Calculated properties

HfTi2N2 [Immm] by r2SCAN → mass density 8.16 g/cm^3, energy above the convex hull of competing phases -17 meV/atom, cohesive energy (E_coh) 6.74 eV atom⁻¹, density of states at the Fermi energy 0.40 per eV per atom
HgZnSeS [R3m], temperature: 300 by Boltzmann equation in the hybrid HSE06 → average lattice thermal conductivity at 300 K (HSE06) 1.6 W/m·K, min. principal κL (300 K, BTE, HSE06) 1.34 W/m·K, lattice thermal conductivity anisotropy ratio κ_max/κ_min at 300 K (BTE, HSE06) 1.26, HSE06 mean relative line width of the phonon modes at 300 K from the Peierls-Boltzmann equation 5.80 %, wave-like tunneling fraction of κL at 300 K from the Boltzmann transport equation with HSE06 5.00 %